{"formula": "HfPdZnSi2", "sg": "I-4m2, tetragonal", "xc": "PBEsol", "lowest optical phonon frequency at Γ (imaginary shown as negative) [cm⁻¹]": 113.8, "phonon-limited in-plane resistivity ρ_ab at 300 K [μΩ-cm]": 35.66, "ρ_ph(300 K) along c [μΩ-cm]": 44.74, "λ_ep": 0.399, "electron mean free path (EMFP) at 300 K [nm]": 7.900}
{"formula": "BeZnGeTe4", "sg": "I-4", "xc": "PET-MAD-S 1.6 (machine-learned potential)", "lowest optical phonon frequency at Γ (imaginary shown as negative) [cm⁻¹]": 67.15}
{"formula": "CuNbO3", "sg": "C2/m, monoclinic", "case": "(001) biaxial strain, ε_∥ = +2.4%, ε_⊥ = 0", "xc": "PBEsol", "lowest optical phonon frequency at Γ (imaginary shown as negative) [cm⁻¹]": 39.78}
{"formula": "TiMoHfC3", "sg": "P3m1, trigonal", "xc": "PBEsol", "lowest optical phonon frequency at Γ (imaginary shown as negative) [cm⁻¹]": 55.58}
{"formula": "LuAs2O4Cl", "sg": "P4/mmm, tetragonal", "xc": "MACE-MPA-0 (machine-learned potential)", "lowest optical phonon frequency at Γ (imaginary shown as negative) [cm⁻¹]": -216.2}
{"formula": "CsRb3K2As2", "sg": "P3m1, trigonal", "case": "under uniaxial strain of +1% in the [0001] direction", "xc": "r2SCAN", "lowest optical phonon frequency at Γ (imaginary shown as negative) [cm⁻¹]": 37.68}
{"formula": "RbNbO3", "sg": "R3m, rhombohedral", "case": "lattice parameters set to KNbO3 values", "xc": "LDA", "lowest optical phonon frequency at Γ (imaginary shown as negative) [cm⁻¹]": 112.0}
{"formula": "SrZrSb", "sg": "I4/mmm", "xc": "PBEsol", "lowest optical phonon frequency at Γ (imaginary shown as negative) [cm⁻¹]": 77.27}
{"formula": "GeSi5C6", "sg": "Pmm2", "xc": "PBEsol", "lowest optical phonon frequency at Γ (imaginary shown as negative) [cm⁻¹]": 169.1, "lattice thermal conductivity (κ_xx + κ_yy + κ_zz)/3 at 300 K [W/(m·K)]": 182.9, "directionally averaged lattice thermal conductivity at 300 K without isotope scattering [W/(m·K)]": 225.8}
{"formula": "AgIn2AsSe2", "sg": "I-4m2", "xc": "r2SCAN", "lowest optical phonon frequency at Γ (imaginary shown as negative) [cm⁻¹]": 30.58, "lattice thermal conductivity (κ_xx + κ_yy + κ_zz)/3 at 300 K [W/(m·K)]": 1.692, "κ_lat ⊥ c at 300 K [W/(m·K)]": 2.039, "directionally averaged lattice thermal conductivity at 300 K without isotope scattering [W/(m·K)]": 1.698}
{"formula": "HgCdC4N4S4", "sg": "I-4, tetragonal", "xc": "PBEsol", "lowest optical phonon frequency at Γ (imaginary shown as negative) [cm⁻¹]": 30.29, "ε_∞ (isotropic average)": 3.431, "zero-frequency electronic refractive index (directional average)": 1.852, "signed birefringence (n_ε − n_ω)": -0.175, "experiment": "refractive index = 1.7439 (single crystal, at 706.5 nm, along c, 293 K)"}
{"formula": "MoPt4", "sg": "I4/m, tetragonal", "case": "(001) biaxial strain, ε_∥ = +1%, ε_⊥ = 0", "xc": "MEAM (force field)", "lowest optical phonon frequency at Γ (imaginary shown as negative) [cm⁻¹]": 97.03}
{"formula": "MgScAu2", "sg": "P4/mmm, tetragonal", "xc": "SOGGA", "lowest optical phonon frequency at Γ (imaginary shown as negative) [cm⁻¹]": 68.75}
{"formula": "Se", "sg": "C2/m, monoclinic", "xc": "PET-OMat-S+D3(BJ) (machine-learned potential)", "lowest optical phonon frequency at Γ (imaginary shown as negative) [cm⁻¹]": 26.19}
{"formula": "Ca2NiPt3", "sg": "R-3m", "xc": "PET-OMat-S (machine-learned potential)", "lowest optical phonon frequency at Γ (imaginary shown as negative) [cm⁻¹]": 78.18}
{"formula": "HfGeO4", "sg": "P2_12_12, orthorhombic", "xc": "PBEsol", "lowest optical phonon frequency at Γ (imaginary shown as negative) [cm⁻¹]": 100.4, "ε_∞ (isotropic average)": 4.910, "lattice thermal conductivity (κ_xx + κ_yy + κ_zz)/3 at 300 K [W/(m·K)]": 5.227, "directionally averaged lattice thermal conductivity at 300 K without isotope scattering [W/(m·K)]": 5.256, "zero-frequency electronic refractive index (directional average)": 2.216}
{"formula": "MgZrNi4", "sg": "F-43m, cubic", "xc": "r2SCAN", "lowest optical phonon frequency at Γ (imaginary shown as negative) [cm⁻¹]": 121.6}
{"formula": "ScInN2", "sg": "Cm", "xc": "HISS", "lowest optical phonon frequency at Γ (imaginary shown as negative) [cm⁻¹]": 110.1}
{"formula": "In2PAs", "sg": "P3m1", "case": "-2.4% biaxial strain in the (0001) plane", "xc": "GFN1-xTB (tight binding)", "lowest optical phonon frequency at Γ (imaginary shown as negative) [cm⁻¹]": 14.72}
{"formula": "Sc2MnRu2Sn", "sg": "P-3m1, trigonal", "xc": "HSE06", "lowest optical phonon frequency at Γ (imaginary shown as negative) [cm⁻¹]": 117.4}
{"formula": "Cd4SSe2Te", "sg": "P4mm", "xc": "PBEsol", "lowest optical phonon frequency at Γ (imaginary shown as negative) [cm⁻¹]": 27.39}
{"formula": "SrPb2Bi", "sg": "P4/mmm, tetragonal", "xc": "PET-MAD-S 1.6 (machine-learned potential)", "lowest optical phonon frequency at Γ (imaginary shown as negative) [cm⁻¹]": 28.35}
{"formula": "Ti6InGa", "sg": "P-6m2", "xc": "MACE-MPA-0 (machine-learned potential)", "lowest optical phonon frequency at Γ (imaginary shown as negative) [cm⁻¹]": 96.43}
{"formula": "Co2HfSi2", "sg": "I4/mmm", "case": "+1.5% biaxial strain in the (100) plane", "xc": "r2SCAN", "lowest optical phonon frequency at Γ (imaginary shown as negative) [cm⁻¹]": 136.8}
{"formula": "Ca3ZnAl3Ga2", "sg": "P-62m, hexagonal", "xc": "SevenNet-0 (machine-learned potential)", "lowest optical phonon frequency at Γ (imaginary shown as negative) [cm⁻¹]": 90.79}
{"formula": "ScIn3AlN5", "sg": "R3m", "case": "+3% uniaxial strain along [1-100]", "xc": "PBEsol", "lowest optical phonon frequency at Γ (imaginary shown as negative) [cm⁻¹]": 52.65}
{"formula": "PdSe2Br6", "sg": "P-1, triclinic", "case": "under 3 GPa", "xc": "r²SCAN+D3(BJ)", "lowest optical phonon frequency at Γ (imaginary shown as negative) [cm⁻¹]": 48.60}
{"formula": "Ni6Ge2Si", "sg": "P-62m, hexagonal", "xc": "PET-OMat-S (machine-learned potential)", "lowest optical phonon frequency at Γ (imaginary shown as negative) [cm⁻¹]": 112.0}
{"formula": "BeHg4Se5", "sg": "I-4, tetragonal", "xc": "r2SCAN", "lowest optical phonon frequency at Γ (imaginary shown as negative) [cm⁻¹]": 22.97, "κ_lat ⊥ c at 300 K [W/(m·K)]": 0.483}
{"formula": "CaGeI4", "sg": "C2/m", "xc": "r²SCAN+rVV10", "lowest optical phonon frequency at Γ (imaginary shown as negative) [cm⁻¹]": 15.99}
{"formula": "CaClI", "sg": "C2/m, monoclinic", "case": "under uniaxial strain of +3% in the [001] direction", "xc": "HSE06+D3", "lowest optical phonon frequency at Γ (imaginary shown as negative) [cm⁻¹]": 44.40}
{"formula": "Ni7PdSi4", "sg": "I-42m", "xc": "r2SCAN", "lowest optical phonon frequency at Γ (imaginary shown as negative) [cm⁻¹]": 129.4}